Hf₅ZrN₆ (C2/m), (001) biaxial strain, ε = -3%
functional: DFT (PBEsol)
longest Zr bond length in the first coordination shell: 2.263 angstrom
out-of-plane strain normal to (001): 2.746 %

ZrGe₃O₈ (C222), (100) biaxial strain, ε = -1%
functional: DFT (PBEsol)
longest Zr bond length in the first coordination shell: 2.076 angstrom
out-of-plane strain normal to (100): 1.042 %

ZrTi3N4 (Cmmm), +3% uniaxial strain along [100]
functional: r2SCAN meta-GGA
longest Zr bond length in the first coordination shell: 2.267 angstrom
mean transverse normal strain: -0.681 %

Hf₂ZrTiO₈ (Pmm2)
functional: DFT (PBE)
longest Zr bond length in the first coordination shell: 2.131 angstrom

ZrSi2 (Fddd)
functional: DFT (PBEsol)
longest Zr bond length in the first coordination shell: 2.960 angstrom

ordered Hf₀.₂₅Zr₀.₇₅O₂ (Pm), (001) biaxial strain, ε = +2.4%
functional: DFT (PBEsol)
longest Zr bond length in the first coordination shell: 2.271 angstrom
out-of-plane strain normal to (001): -2.238 %

Zr₂HfTiO₈ (Immm), (001) biaxial strain, ε = -0.8%
functional: DFT (PBEsol)
longest Zr bond length in the first coordination shell: 2.108 angstrom
out-of-plane strain normal to (001): 0.287 %

ordered Hf₀.₅Zr₀.₅O₂ (Pmmn), [100] axis strained uniaxially by +1.6%
functional: DFT (PBEsol)
longest Zr bond length in the first coordination shell: 2.088 angstrom
mean transverse normal strain: -0.521 %